With DFT-PBEsol, we obtain for Mg2Zn5Se2Te5 in R3m (cell parameters taken from Mg2Cd5Se2Te5) a hole eff. mass (directional harmonic avg.) of 0.185 m₀.
With DFT (LDA), we obtain for PbB2SnO6 in R-3 a hole eff. mass (directional harmonic avg.) of 1.880 m₀.
With DFT (r2SCAN), we obtain for B5AlN4P2 in R3 (+0.5% biaxial strain in the (0001) plane) a hole eff. mass (directional harmonic avg.) of 0.803 m₀, an E(ε) − E(0) of 0.855 meV per atom and an average in-plane normal stress (+ tensile, − compressive) of 3.294 GPa.
Calculations on ordered MgS0.25Se0.75 in Pmm2 with hybrid DFT (HSE06) (remark: doubtful) yield a hole eff. mass (directional harmonic avg.) of 0.872 m₀.
With vdW-DF-C09, we obtain for Ag5Se2Cl in C2/m a hole eff. mass (directional harmonic avg.) of 0.873 m₀.
Calculations on CaZn2O3 in P3m1 with DFT-PBEsol (remark: doubtful) yield a hole eff. mass (directional harmonic avg.) of 1.175 m₀.
Calculations on LaSiNbO6 in P-31c with TM (remark: doubtful) yield a hole eff. mass (directional harmonic avg.) of 1.272 m₀.
With rSCAN, we obtain for LiBSe2 in I-42d (uniaxial strain ε = -1% along [001]) a hole eff. mass (directional harmonic avg.) of 0.386 m₀, a median energy of optical excitations of 6.354 eV, an E(ε) − E(0) of 0.208 meV per atom and a uniaxial stress (tension positive) of -0.361 GPa.
With r²SCAN+D3(BJ), we obtain for Hf2TeSH2Br2 in Pm a hole eff. mass (directional harmonic avg.) of 0.643 m₀ and a median energy of optical excitations of 5.398 eV.
With DFT (LDA), we obtain for C16H8Br2N2O2 in P21/c a hole eff. mass (directional harmonic avg.) of 5.187 m₀.
With N12, we obtain for Cd3Pb3S2Se4 in P3m1 a hole eff. mass (directional harmonic avg.) of 1.032 m₀.
Calculations on Zn6SSe2Te3 in Pm with DFT-PBEsol yield a hole eff. mass (directional harmonic avg.) of 0.207 m₀.